Relaxed structures from a DFT study of P on Si's site near the interface of SiO2 on Si(001) (model 3)

They can include metastable forms and reference structures, such as a clean host or a free molecule. Learned potentials proposed many of the starting structures, and made any amorphous part.

A periodic cell (H6O69PSi132, charge +1), relaxed in r2SCAN:
208
Lattice="10.8886 0 0 0 10.8886 0 0.5359 0.1607 30.0152" pbc="T T T"
O 8.234 2.59 0.166
Si 3.712 9.544 0.348
Si 1.651 7.145 0.534
Si 4.4 4.143 0.601
Si 1.252 1.315 0.666
Si 7.146 1.495 0.748
Si 9.38 3.678 0.748
Si 9.174 9.039 0.687
Si 7.578 7.257 0.774
O 5.116 8.98 0.885
Si 2.826 5.454 1.791
Si 2.761 0.072 1.934
Si 0.105 8.189 1.948
Si 5.614 2.754 2.03
Si 8.372 5.408 1.955
Si 8.258 10.748 2.019
Si 10.903 2.61 2.117
Si 5.814 8.06 2.063
Si 4.235 6.743 3.245
Si 4.216 1.339 3.305
Si 1.488 4.087 3.254
Si 1.456 9.548 3.318
Si 9.59 1.24 3.434
Si 6.987 4.113 3.375
Si 9.747 6.741 3.35
Si 6.917 9.518 3.494
Si 2.847 2.725 4.647
Si 2.867 8.146 4.612
Si 8.29 2.696 4.735
Si 0.189 5.405 4.719
Si 5.558 5.431 4.7
Si 8.351 8.113 4.721
Si 0.12 10.829 4.761
Si 5.539 10.904 4.756
Si 1.484 1.363 6.045
Si 1.538 6.799 6.046
Si 6.915 1.37 6.103
Si 9.685 4.049 6.068
Si 4.205 4.066 6.055
Si 6.938 6.786 6.065
Si 4.178 9.499 6.052
Si 9.667 9.474 6.117
Si 0.139 2.698 7.444
Si 5.563 2.731 7.442
Si 2.87 5.439 7.431
Si 8.306 5.412 7.412
Si 0.161 8.126 7.436
Si 5.565 8.16 7.418
Si 2.828 10.875 7.409
Si 8.291 10.874 7.438
Si 9.653 1.344 8.814
Si 4.191 1.358 8.763
Si 1.504 4.067 8.787
Si 6.945 4.078 8.801
Si 4.225 6.802 8.811
Si 9.672 6.768 8.775
Si 1.486 9.514 8.795
Si 6.912 9.528 8.793
Si 11.026 5.411 10.143
Si 8.29 8.136 10.103
Si 5.54 10.915 10.135
Si 2.869 2.716 10.153
Si 8.29 2.716 10.18
Si 5.6 5.443 10.165
Si 2.85 8.174 10.167
Si 11.018 10.864 10.166
Si 1.514 1.347 11.507
Si 6.87 1.386 11.531
Si 4.241 4.078 11.523
Si 9.674 4.079 11.536
Si 1.498 6.765 11.505
Si 6.963 6.807 11.524
Si 9.619 9.485 11.478
Si 4.192 9.578 11.518
Si 10.954 8.083 12.819
Si 5.583 8.217 12.812
Si 8.208 10.833 12.796
Si 11.057 2.702 12.854
Si 2.906 5.445 12.879
Si 8.321 5.447 12.913
Si 2.849 10.919 12.94
Si 5.559 2.767 12.975
Si 9.59 1.307 14.056
Si 1.422 9.434 14.118
Si 1.56 4.054 14.221
Si 4.278 6.886 14.196
Si 6.963 4.157 14.336
Si 9.656 6.793 14.326
Si 6.884 9.525 14.256
Si 4.197 1.409 14.376
Si 10.875 10.751 15.382
Si 8.372 2.673 15.52
Si 2.806 8.171 15.506
Si 11.098 5.393 15.582
Si 5.762 5.76 15.649
Si 8.256 8.196 15.646
Si 5.577 10.907 15.678
Si 3.042 2.975 15.757
O 1.049 0.891 16.094
Si 10.098 3.655 16.773
Si 7.263 1.161 16.932
Si 4.215 4.631 16.868
Si 1.785 6.564 16.887
Si 3.982 9.636 16.873
Si 9.397 9.763 16.909
Si 0.808 2.018 17.234
O 2.327 2.61 17.245
Si 6.897 7.143 17.261
O 3.01 5.612 17.422
O 8.342 10.914 17.441
H 3.067 10.57 17.587
O 5.014 4.018 18.147
H 9.681 4.039 18.133
O 6.764 2.02 18.231
O 1.067 7.212 18.196
O 9.991 9.008 18.24
Si 5.347 8.547 18.377
O 11.173 1.236 18.552
Si 6.314 3.427 18.893
O 7.55 4.487 18.935
O 9.551 6.453 18.962
Si 10.616 7.686 18.954
Si 7.973 6.055 19.147
O 5.951 9.839 19.223
O 4.736 7.534 19.53
Si 10.912 1.248 20.142
O 5.85 3.149 20.4
O 9.326 1.198 20.529
O 11.05 8.126 20.451
O 0.68 2.604 20.693
O 7.705 6.383 20.737
Si 5.63 10.419 20.706
O 0.694 10.779 20.737
O 4.658 0.817 20.763
O 3.268 2.988 21.067
Si 4.529 7.694 21.135
Si 4.732 2.361 21.249
O 7.025 10.889 21.344
O 1.589 4.98 21.402
Si 10.928 9.443 21.381
O 3.003 7.301 21.499
O 4.894 9.227 21.534
Si 8.578 0.244 21.617
Si 1.781 3.363 21.585
O 9.343 9.707 21.624
O 5.487 6.712 21.985
Si 6.994 6.179 22.185
Si 2.293 6.105 22.322
O 6.996 4.621 22.66
O 5.262 2.53 22.778
O 0.767 9.193 22.794
O 8.693 0.915 23.077
O 1.505 2.872 23.101
O 3.445 5.314 23.146
O 1.262 6.701 23.412
O 7.662 7.062 23.385
Si 6.228 3.54 23.6
H 1.965 3.306 23.826
Si 0.631 8.084 23.954
O 9.98 7.834 24.308
Si 8.106 1.257 24.524
O 7.256 2.631 24.463
O 5.33 4.373 24.663
Si 3.936 5.172 24.662
Si 8.537 7.302 24.725
O 7.175 10.914 25.084
O 1.376 8.595 25.278
O 2.753 4.288 25.354
O 4.13 6.62 25.351
O 9.389 1.459 25.487
O 8.669 5.877 25.507
O 7.921 8.44 25.745
H 2.86 10.573 25.839
O 5.419 8.945 25.859
Si 6.87 9.642 26.025
O 0.829 2.666 26.213
Si 2.147 9.43 26.417
Si 4.556 7.701 26.475
Si 10.194 2.252 26.627
Si 2.118 3.541 26.631
O 9.374 3.628 26.922
Si 9.003 5.212 26.942
O 3.222 8.386 27.088
O 3.283 2.574 27.235
O 5.359 4.245 27.397
O 1.088 9.99 27.513
O 10.287 6.009 27.566
O 5.452 6.905 27.584
O 6.9 10.29 27.598
O 5.687 1.606 27.745
O 1.737 4.677 27.71
O 10.314 1.203 27.874
O 7.681 5.403 27.859
Si 4.676 2.899 27.969
Si 6.097 5.514 28.117
Si 0.593 5.473 28.526
Si 11.011 10.774 28.537
P 6.19 0.376 28.623
O 4.806 10.557 29.007
O 9.912 9.729 29.137
O 1.334 6.689 29.286
H 7.641 7.28 29.396
O 4.439 3.142 29.547
O 10.792 4.404 29.518
H 2.353 2.39 29.682
O 5.821 5.367 29.717
O 0.947 0.337 29.85
O 3.239 8.471 29.993

A periodic cell (H6O69PSi132, charge -1), relaxed in r2SCAN:
208
Lattice="10.8886 0 0 0 10.8886 0 0.5359 0.1607 30.0152" pbc="T T T"
O 2.596 8.289 0.053
Si 7.267 1.747 0.313
O 8.463 2.924 0.253
Si 3.626 9.513 0.3
Si 4.426 4.099 0.64
Si 1.569 7.124 0.573
Si 1.264 1.361 0.72
Si 7.603 7.312 0.817
O 5.03 8.928 0.831
Si 9.131 9.154 0.76
Si 9.598 3.874 0.896
Si 2.824 5.447 1.803
Si 2.82 0.113 1.926
Si 8.159 0.094 1.906
Si 5.786 2.75 1.973
Si 5.795 8.121 2.04
Si 0.068 8.244 1.99
Si 8.451 5.529 2.056
Si 0.088 2.644 2.241
Si 4.245 6.776 3.241
Si 4.297 1.43 3.264
Si 1.546 4.123 3.334
Si 1.488 9.599 3.31
Si 9.57 1.245 3.429
Si 7.005 4.163 3.372
Si 6.955 9.627 3.415
Si 9.765 6.844 3.455
Si 2.886 8.186 4.61
Si 5.566 0.066 4.728
Si 2.913 2.748 4.667
Si 8.311 2.742 4.729
Si 5.598 5.488 4.697
Si 8.329 8.215 4.734
Si 0.216 5.453 4.761
Si 0.14 10.879 4.754
Si 1.513 1.401 6.047
Si 4.207 9.549 6.037
Si 6.937 1.413 6.095
Si 4.253 4.111 6.06
Si 9.699 4.084 6.08
Si 1.569 6.848 6.067
Si 6.949 6.852 6.076
Si 9.685 9.536 6.124
Si 0.16 2.734 7.448
Si 5.593 2.767 7.449
Si 2.904 5.475 7.436
Si 8.318 5.457 7.412
Si 0.171 8.17 7.439
Si 5.578 8.213 7.427
Si 2.851 10.908 7.407
Si 8.31 10.927 7.445
Si 4.214 1.391 8.763
Si 9.673 1.387 8.823
Si 1.529 4.102 8.787
Si 6.97 4.113 8.806
Si 4.247 6.841 8.818
Si 9.689 6.803 8.777
Si 1.505 9.55 8.796
Si 6.932 9.573 8.797
Si 5.559 0.062 10.143
Si 11.044 5.44 10.142
Si 8.305 8.168 10.105
Si 2.887 2.744 10.154
Si 8.308 2.751 10.19
Si 5.618 5.473 10.168
Si 2.862 8.203 10.17
Si 11.035 10.896 10.168
Si 1.532 1.374 11.509
Si 6.888 1.415 11.54
Si 4.259 4.104 11.526
Si 9.695 4.107 11.54
Si 1.513 6.79 11.508
Si 6.981 6.833 11.526
Si 9.637 9.511 11.48
Si 4.209 9.606 11.518
Si 10.967 8.102 12.822
Si 5.594 8.237 12.81
Si 8.224 10.855 12.801
Si 11.071 2.723 12.857
Si 2.918 5.464 12.883
Si 8.336 5.469 12.915
Si 2.862 10.941 12.941
Si 5.571 2.788 12.98
Si 9.606 1.325 14.062
Si 1.437 9.451 14.119
Si 1.573 4.068 14.225
Si 4.289 6.906 14.197
Si 6.978 4.173 14.336
Si 9.671 6.808 14.329
Si 6.897 9.538 14.253
Si 4.209 1.425 14.381
Si 10.887 10.76 15.382
Si 8.383 2.686 15.527
Si 2.817 8.187 15.512
Si 11.107 5.401 15.586
Si 5.768 5.768 15.646
Si 8.264 8.203 15.647
Si 5.588 10.914 15.675
Si 3.047 2.982 15.764
O 1.066 0.891 16.103
Si 10.112 3.659 16.78
Si 7.271 1.162 16.924
Si 4.219 4.642 16.861
Si 1.793 6.574 16.884
Si 4.004 9.639 16.884
Si 9.406 9.768 16.906
Si 0.817 2.016 17.241
O 2.333 2.614 17.258
Si 6.908 7.138 17.258
O 3.018 5.625 17.426
O 8.351 10.92 17.443
H 3.097 10.571 17.613
O 5.014 4.023 18.143
H 9.707 4.039 18.147
O 6.752 2.006 18.225
O 1.07 7.215 18.197
O 9.992 9.006 18.241
Si 5.364 8.534 18.384
O 11.173 1.216 18.548
Si 6.304 3.412 18.887
O 7.55 4.461 18.926
O 9.551 6.444 18.953
Si 10.614 7.68 18.95
Si 7.974 6.031 19.137
O 5.976 9.813 19.245
O 4.745 7.516 19.529
Si 10.894 1.229 20.137
O 5.822 3.118 20.385
O 11.046 8.112 20.448
O 9.306 1.169 20.512
O 0.646 2.597 20.675
O 7.707 6.335 20.727
Si 5.63 10.393 20.724
O 0.676 10.765 20.744
O 4.64 0.781 20.751
O 3.234 2.954 21.021
Si 4.54 7.655 21.138
Si 4.697 2.331 21.23
O 1.552 4.958 21.406
Si 10.914 9.423 21.388
O 7.012 10.888 21.374
O 3.016 7.249 21.492
O 4.899 9.19 21.541
Si 8.575 0.227 21.627
Si 1.757 3.339 21.575
O 9.325 9.682 21.609
O 5.496 6.663 21.974
Si 6.997 6.104 22.175
Si 2.297 6.063 22.329
O 6.98 4.538 22.617
O 5.208 2.496 22.759
O 0.754 9.164 22.795
O 8.738 0.901 23.075
O 1.488 2.807 23.071
O 3.435 5.208 23.102
O 1.313 6.697 23.437
O 7.687 6.954 23.369
Si 6.207 3.477 23.585
H 1.945 3.192 23.828
Si 0.631 8.065 23.974
O 9.981 7.758 24.271
O 7.218 2.545 24.426
Si 8.075 1.173 24.519
O 5.335 4.34 24.637
Si 3.891 5.051 24.637
Si 8.545 7.218 24.723
O 7.134 10.791 24.935
O 2.748 4.095 25.28
O 3.968 6.498 25.321
O 1.319 8.629 25.299
O 9.309 1.394 25.534
O 8.71 5.812 25.521
O 5.363 8.742 25.592
O 7.888 8.364 25.676
H 2.865 10.554 25.833
Si 6.762 9.523 25.889
O 0.761 2.64 26.186
Si 4.498 7.6 26.382
Si 2.151 9.428 26.442
Si 2.054 3.508 26.624
Si 10.146 2.203 26.655
O 9.342 3.583 26.953
Si 8.962 5.161 26.99
O 3.215 8.336 27.03
O 3.152 2.571 27.347
O 5.3 4.119 27.401
O 6.644 10.117 27.405
O 1.662 4.775 27.538
O 5.397 6.8 27.474
O 1.133 9.999 27.561
O 5.466 1.427 27.717
O 10.191 5.971 27.685
O 7.598 5.35 27.82
O 10.33 1.17 27.888
Si 4.611 2.781 28.029
Si 6.013 5.421 28.085
Si 0.622 5.529 28.526
Si 11.039 10.77 28.593
P 5.98 11.018 28.589
O 4.495 10.323 28.822
O 1.364 6.785 29.203
O 9.965 9.706 29.176
H 7.719 7.216 29.436
O 4.425 3.091 29.604
H 2.309 2.459 29.732
O 11.091 4.5 29.673
O 5.738 5.358 29.68
O 0.953 0.385 29.896

A periodic cell (H6O69PSi132, net moment 1 μB), relaxed in r2SCAN:
208
Lattice="10.8886 0 0 0 10.8886 0 0.5359 0.1607 30.0152" pbc="T T T"
O 2.799 8.221 0.09
Si 1.286 1.245 0.643
Si 9.226 3.728 0.636
Si 1.631 7.161 0.596
Si 3.939 9.3 0.612
Si 4.335 4.454 0.723
Si 9.089 9.104 0.716
Si 7.437 7.37 0.768
Si 2.818 0.022 1.929
Si 5.576 2.802 1.884
Si 8.288 5.479 1.916
Si 0.043 8.242 1.939
Si 5.564 8.194 1.942
Si 10.823 2.609 1.988
Si 2.762 5.595 1.978
Si 8.281 10.785 2.128
Si 4.211 1.395 3.243
Si 1.397 4.076 3.226
Si 6.942 4.111 3.299
Si 4.215 6.841 3.348
Si 9.693 6.762 3.32
Si 1.44 9.57 3.318
Si 9.609 1.281 3.441
Si 6.823 9.54 3.409
Si 2.808 2.738 4.602
Si 5.511 0.059 4.716
Si 8.265 2.733 4.697
Si 0.137 5.427 4.697
Si 5.55 5.431 4.682
Si 8.261 8.127 4.664
Si 2.83 8.209 4.672
Si 0.121 10.861 4.765
Si 1.486 1.38 6.045
Si 4.168 4.082 6.018
Si 1.497 6.81 6.037
Si 6.903 1.392 6.067
Si 9.648 4.075 6.055
Si 6.915 6.789 6.057
Si 9.613 9.489 6.058
Si 4.162 9.565 6.062
Si 5.538 2.746 7.407
Si 11.008 2.72 7.419
Si 8.285 5.431 7.412
Si 2.846 5.454 7.41
Si 10.999 8.147 7.402
Si 5.547 8.183 7.397
Si 2.819 10.913 7.429
Si 8.271 10.892 7.409
Si 4.19 1.386 8.767
Si 9.639 1.357 8.789
Si 1.488 4.082 8.771
Si 6.921 4.086 8.78
Si 4.206 6.819 8.786
Si 9.654 6.786 8.767
Si 1.456 9.527 8.768
Si 6.901 9.544 8.774
Si 2.859 2.738 10.146
Si 11.017 5.428 10.128
Si 5.584 5.458 10.144
Si 2.829 8.187 10.14
Si 8.278 8.155 10.094
Si 5.539 10.93 10.126
Si 11.003 10.878 10.148
Si 8.275 2.726 10.157
Si 1.507 1.355 11.489
Si 6.873 1.394 11.521
Si 4.236 4.095 11.514
Si 9.665 4.086 11.513
Si 1.493 6.776 11.491
Si 6.954 6.815 11.506
Si 9.615 9.497 11.469
Si 4.182 9.585 11.494
Si 11.052 2.711 12.834
Si 10.955 8.093 12.809
Si 5.576 8.224 12.791
Si 8.213 10.845 12.792
Si 2.904 5.46 12.868
Si 8.317 5.454 12.894
Si 2.845 10.926 12.92
Si 5.56 2.776 12.96
Si 9.6 1.314 14.054
Si 1.43 9.44 14.11
Si 1.561 4.059 14.2
Si 4.283 6.893 14.186
Si 6.884 9.526 14.237
Si 6.969 4.16 14.323
Si 9.66 6.792 14.309
Si 4.202 1.409 14.356
Si 10.886 10.753 15.377
Si 8.379 2.678 15.517
Si 2.823 8.182 15.5
Si 11.103 5.391 15.569
Si 5.77 5.762 15.637
Si 8.259 8.195 15.625
Si 3.056 2.983 15.726
Si 5.581 10.905 15.662
O 1.064 0.869 16.117
Si 10.116 3.646 16.765
Si 7.268 1.154 16.915
Si 4.228 4.628 16.853
Si 1.801 6.564 16.861
Si 4.006 9.633 16.884
Si 9.402 9.756 16.89
Si 0.837 2.019 17.236
O 2.351 2.618 17.219
Si 6.912 7.138 17.243
O 3.02 5.608 17.404
O 8.351 10.912 17.424
H 3.093 10.566 17.602
O 5.011 4.002 18.138
H 9.718 4.025 18.133
O 6.752 1.995 18.219
O 1.089 7.221 18.168
O 9.998 9.001 18.222
Si 5.381 8.54 18.384
O 0.361 1.274 18.587
Si 6.316 3.408 18.876
O 7.561 4.459 18.874
O 9.578 6.433 18.903
Si 10.632 7.675 18.924
Si 8.002 6.021 19.1
O 6.009 9.815 19.238
O 4.772 7.521 19.533
Si 10.982 1.229 20.174
O 5.88 3.14 20.394
O 11.069 8.096 20.423
O 9.39 1.162 20.524
O 7.768 6.311 20.697
Si 5.707 10.385 20.732
O 0.754 10.737 20.727
O 4.741 0.786 20.792
O 0.742 2.559 20.794
O 3.332 2.929 21.123
Si 4.603 7.655 21.146
Si 4.807 2.329 21.283
Si 10.987 9.401 21.375
O 7.103 10.856 21.369
O 1.69 4.927 21.509
O 3.09 7.244 21.536
Si 8.657 0.222 21.635
O 4.974 9.186 21.551
O 9.411 9.68 21.647
Si 1.86 3.309 21.678
O 5.576 6.663 21.96
Si 7.077 6.109 22.155
Si 2.418 6.057 22.408
O 7.07 4.56 22.647
O 5.357 2.495 22.802
O 0.854 9.126 22.766
O 8.816 0.924 23.071
O 1.613 2.812 23.194
O 3.583 5.299 23.236
O 7.787 6.985 23.322
O 1.397 6.673 23.491
Si 6.328 3.498 23.633
H 2.072 3.251 23.919
Si 0.724 8.058 23.967
O 10.075 7.765 24.284
Si 8.246 1.233 24.539
O 7.368 2.592 24.477
O 5.462 4.337 24.715
Si 8.631 7.218 24.682
Si 4.064 5.138 24.764
O 7.345 10.861 25.053
O 1.436 8.638 25.275
O 2.876 4.227 25.409
O 9.539 1.469 25.482
O 8.753 5.803 25.479
O 4.246 6.587 25.458
O 7.98 8.343 25.66
O 5.486 8.966 25.702
H 2.84 10.661 25.866
Si 6.971 9.575 25.962
O 0.984 2.593 26.319
Si 2.186 9.477 26.43
Si 4.656 7.787 26.468
Si 10.309 2.24 26.669
Si 2.259 3.509 26.721
O 9.488 3.625 26.936
Si 9.054 5.198 26.953
O 3.313 8.47 27.061
O 3.501 2.642 27.366
O 5.177 4.651 27.454
O 1.098 9.956 27.532
O 7.023 10.132 27.501
O 10.324 6.028 27.572
O 5.631 7.185 27.641
O 1.77 4.683 27.71
O 7.698 5.409 27.83
O 10.365 1.188 27.914
Si 4.696 3.313 28.242
Si 6.148 5.739 28.182
Si 0.635 5.485 28.533
O 6.074 2.537 28.627
Si 11.02 10.732 28.568
O 9.902 9.7 29.142
P 6.882 10.045 29.099
O 1.392 6.682 29.309
H 7.787 7.242 29.349
O 5.253 10.158 29.309
O 7.406 0.622 29.53
O 10.805 4.436 29.522
H 2.414 2.223 29.595
O 4.004 3.76 29.636
O 5.883 5.56 29.793
O 0.951 0.241 29.898
Si 7.116 2.202 29.875
O 8.556 3.01 29.888

A periodic cell (H6O69PSi132, net moment 1 μB), relaxed in r2SCAN:
208
Lattice="10.8886 0 0 0 10.8886 0 0.5359 0.1607 30.0152" pbc="T T T"
O 2.638 8.288 0.015
O 8.367 2.769 0.264
Si 3.652 9.529 0.299
Si 4.416 4.128 0.61
Si 1.602 7.129 0.559
Si 1.265 1.363 0.703
Si 7.22 1.655 0.72
Si 9.165 9.11 0.741
Si 9.503 3.798 0.849
Si 7.594 7.305 0.8
O 5.062 8.975 0.848
Si 2.832 5.455 1.8
Si 2.799 0.103 1.922
Si 8.423 5.498 2.023
Si 5.8 8.116 2.041
Si 0.097 8.228 1.983
Si 8.255 10.873 2.024
Si 5.696 2.822 2.067
Si 0.069 2.649 2.202
Si 4.248 6.777 3.244
Si 4.258 1.396 3.295
Si 1.532 4.123 3.313
Si 1.486 9.593 3.321
Si 7.012 4.189 3.417
Si 9.766 6.813 3.421
Si 9.614 1.267 3.474
Si 6.933 9.582 3.467
Si 2.887 8.182 4.617
Si 2.893 2.753 4.673
Si 5.585 5.501 4.726
Si 8.347 8.184 4.743
Si 5.56 0.058 4.755
Si 8.311 2.742 4.754
Si 0.214 5.447 4.755
Si 0.158 10.869 4.784
Si 1.518 1.399 6.068
Si 6.935 1.409 6.112
Si 4.242 4.109 6.071
Si 9.704 4.086 6.092
Si 1.565 6.842 6.068
Si 6.953 6.848 6.096
Si 4.201 9.539 6.056
Si 9.687 9.524 6.133
Si 2.896 5.474 7.446
Si 8.321 5.454 7.427
Si 0.175 8.163 7.449
Si 5.579 8.21 7.442
Si 2.854 10.906 7.426
Si 0.162 2.732 7.461
Si 5.587 2.766 7.458
Si 8.31 10.917 7.454
Si 4.215 1.39 8.778
Si 9.673 1.38 8.831
Si 1.527 4.1 8.8
Si 6.967 4.111 8.815
Si 4.245 6.837 8.826
Si 9.691 6.801 8.79
Si 1.504 9.546 8.807
Si 6.932 9.57 8.811
Si 8.305 8.166 10.116
Si 5.56 0.06 10.153
Si 2.887 2.743 10.165
Si 8.308 2.747 10.196
Si 11.044 5.438 10.154
Si 5.617 5.471 10.178
Si 2.864 8.201 10.18
Si 11.034 10.892 10.179
Si 1.531 1.371 11.518
Si 6.89 1.413 11.547
Si 4.26 4.103 11.536
Si 9.693 4.104 11.548
Si 1.514 6.788 11.516
Si 6.98 6.83 11.535
Si 9.637 9.509 11.491
Si 4.209 9.604 11.527
Si 10.968 8.099 12.83
Si 5.595 8.236 12.819
Si 8.224 10.854 12.808
Si 11.07 2.721 12.865
Si 2.918 5.463 12.89
Si 8.336 5.467 12.923
Si 2.862 10.939 12.949
Si 5.574 2.787 12.987
Si 9.605 1.324 14.07
Si 1.437 9.448 14.125
Si 1.573 4.067 14.231
Si 4.289 6.904 14.203
Si 6.979 4.171 14.345
Si 9.672 6.806 14.336
Si 6.899 9.537 14.26
Si 4.212 1.424 14.385
Si 10.889 10.76 15.387
Si 8.384 2.686 15.536
Si 2.817 8.185 15.518
Si 11.109 5.401 15.593
Si 5.769 5.769 15.65
Si 8.268 8.204 15.651
Si 5.589 10.914 15.68
Si 3.051 2.983 15.765
O 1.071 0.897 16.092
Si 10.116 3.658 16.788
Si 7.272 1.161 16.932
Si 4.221 4.641 16.868
Si 1.794 6.574 16.892
Si 4.002 9.643 16.886
Si 9.41 9.768 16.914
Si 0.824 2.014 17.24
O 2.34 2.612 17.257
Si 6.909 7.14 17.259
O 3.02 5.623 17.429
O 8.353 10.919 17.445
H 3.092 10.576 17.61
O 5.016 4.021 18.146
O 6.752 2.004 18.231
H 9.712 4.036 18.154
O 1.073 7.215 18.204
O 9.995 9.005 18.246
Si 5.362 8.537 18.384
O 11.183 1.206 18.541
Si 6.306 3.412 18.891
O 7.553 4.461 18.922
O 9.553 6.443 18.952
Si 10.615 7.679 18.957
Si 7.976 6.031 19.131
O 5.975 9.814 19.242
O 4.739 7.517 19.524
Si 10.898 1.223 20.129
O 5.825 3.124 20.391
O 9.307 1.16 20.494
O 11.041 8.111 20.456
O 0.644 2.593 20.669
O 7.699 6.342 20.718
Si 5.63 10.393 20.723
O 0.682 10.763 20.743
O 4.647 0.785 20.755
O 3.235 2.954 21.026
Si 4.531 7.658 21.132
Si 4.7 2.334 21.232
O 1.554 4.956 21.398
Si 10.92 9.425 21.392
O 7.015 10.877 21.374
O 3.007 7.254 21.488
O 4.894 9.192 21.537
Si 8.577 0.231 21.617
Si 1.754 3.337 21.568
O 9.335 9.689 21.629
O 5.484 6.664 21.969
Si 6.988 6.114 22.163
Si 2.291 6.064 22.319
O 6.979 4.553 22.622
O 5.208 2.505 22.764
O 0.766 9.167 22.798
O 8.733 0.933 23.056
O 1.48 2.814 23.069
O 3.43 5.221 23.107
O 1.302 6.689 23.43
O 7.678 6.976 23.352
Si 6.203 3.492 23.584
H 1.948 3.202 23.816
Si 0.633 8.06 23.965
O 9.98 7.765 24.268
O 7.215 2.565 24.435
Si 8.077 1.197 24.499
O 5.328 4.352 24.642
Si 3.889 5.069 24.637
Si 8.54 7.23 24.698
O 7.139 10.812 24.926
O 2.743 4.121 25.296
O 3.967 6.512 25.338
O 1.324 8.606 25.3
O 9.313 1.405 25.519
O 8.688 5.818 25.497
O 5.365 8.768 25.585
O 7.89 8.374 25.665
H 2.838 10.572 25.807
Si 6.773 9.536 25.86
O 0.773 2.629 26.202
Si 4.503 7.627 26.377
Si 2.143 9.437 26.421
Si 10.144 2.211 26.641
Si 2.065 3.501 26.627
O 9.345 3.595 26.941
Si 8.968 5.176 26.959
O 3.231 8.379 27.037
O 3.183 2.564 27.331
O 5.306 4.162 27.392
O 6.665 10.13 27.391
O 5.414 6.841 27.478
O 1.121 10.007 27.544
O 1.676 4.734 27.591
O 10.215 5.99 27.627
O 5.547 1.485 27.693
O 7.619 5.367 27.823
O 10.295 1.176 27.885
Si 4.635 2.811 27.999
Si 6.032 5.459 28.072
P 6.057 0.186 28.544
Si 0.593 5.5 28.517
Si 11.031 10.783 28.57
O 4.591 10.408 28.867
O 1.342 6.726 29.249
O 9.957 9.724 29.175
H 7.705 7.244 29.416
O 4.474 3.089 29.587
O 10.933 4.445 29.594
H 2.34 2.468 29.735
O 5.757 5.377 29.673
O 0.957 0.398 29.869
